1. TaFe2 (Fd-3m, cubic): BLYP net magnetic moment μ 0.94 Bohr magnetons per atom
2. Al3Cu4 (I4/mmm, tetragonal), under uniaxial strain of +0.5% in the [001] direction: r2SCAN meta-GGA unit-cell edge length a 3.094 Å, lattice parameter c 18.72 Å, density 6.209 g cm⁻³, ⟨d_NN⟩ 2.520 Å, min. Al–1NN distance 2.497 Å, maximum first-shell bond length around aluminum 3.094 Å [experiment: unstrained Al3Cu4 (ζ): density 5.6 g/cm³]
3. Pb5CdSe3Te3 (P3m1): r2SCAN meta-GGA harmonic mean of the directional hole effective masses 0.217 m0
4. TiMnRhGe (F-43m, cubic): PET-OMat-S+D3(BJ) (machine-learned potential) formation energy per atom -0.66 eV atom⁻¹